DFT results

We ran r2SCAN on crystalline silicon (Fd-3m) doped to 1.5×10²¹ cm⁻³ with substitutional cadmium (3.12 atomic percent) (periodic charge-neutral doping, pristine r2SCAN lattice constants, SOC not included) (remark: not checked against measurements; its carriers are neither clearly free nor bound; the valence band edge is ill-defined) and found that its calculated in-gap impurity band centroid above the valence band edge is 0.19 eV, its calculated low-energy edge of the impurity band in the forbidden gap, measured from the VB top is -0.09 eV, its calculated energy above the VBM of the top of the impurity band in the bandgap is 0.58 eV, its occupancy of the in-gap impurity band is 39 %, its percentage cadmium character of the dopant-induced band in the gap is 17 % and its projection of the in-gap impurity band onto the atoms adjacent to Cd is 31 %. We ran LAK on r2SCAN geometries on oxygen-doped 4H-SiC (P6_3mc) containing 3.0×10²¹ cm⁻³ of substitutional O_C (6.25% of that sublattice) (neutral dopants in a periodic supercell, hexagonal site with 4 Si neighbours, lattice fixed at the undoped host's r2SCAN values, site symmetry m, without spin-orbit coupling) (remark: not checked against measurements; the structure may be peculiar to so small a cell; another form is close in energy, and other methods may prefer it) and found that its calculated in-gap impurity band centroid above the valence band edge is 1.38 eV, its calculated low-energy edge of the impurity band in the forbidden gap, measured from the VB top is 0.36 eV, its calculated energy above the VBM of the top of the impurity band in the bandgap is 1.87 eV, its occupancy of the in-gap impurity band is 100 %, its percentage oxygen character of the dopant-induced band in the gap is 5 % and its projection of the in-gap impurity band onto the atoms adjacent to O is 44 %. When 2H-WSe2 (P63/mmc) with Zr on 4.17% of the W sites (6.7×10²⁰ cm⁻³) (bulk layered crystal, periodic array of neutral dopants, at the undoped r2SCAN+rVV10 lattice, no spin-orbit coupling) is calculated with HSE06 on r2SCAN+rVV10 geometries (remark: not checked against measurements; its carriers are neither clearly free nor bound; the valence band edge is ill-defined), the calculated in-gap impurity band centroid above the valence band edge is 0.06 eV, the calculated low-energy edge of the impurity band in the forbidden gap, measured from the VB top is 0.02 eV, the calculated energy above the VBM of the top of the impurity band in the bandgap is 0.23 eV, the occupancy of the in-gap impurity band is 25 %, the percentage zirconium character of the dopant-induced band in the gap is 12 % and the projection of the in-gap impurity band onto the atoms adjacent to Zr is 12 %.